Simulation summary

DFT-r2SCAN gives CrB-type PtNd a plasma frequency of 5.3 eV, a root mean square electron velocity on the Fermi surface of 0.64 ×10⁶ m/s, a density of states at the Fermi level for both spins of 0.62 per eV per atom, an electron–phonon coupling constant λ of 0.35, an electron–phonon transport coupling constant λtr of 0.34 and a λtr-weighted median phonon energy of 9.9 meV.
DFT-r2SCAN predicts that SnMgEr (I4/mmm, no. 139) has a plasma frequency of 3.2 eV, a root mean square electron velocity on the Fermi surface of 0.54 ×10⁶ m/s, a logarithmic moment ωln of the Eliashberg function of 14 meV, an Allen–Dynes root-mean-square phonon frequency ω2 of 17 meV, a product λ⟨ω²⟩ of electron-phonon coupling strength and mean-square phonon energy of 59 meV² and a λ-weighted median phonon energy of 16 meV.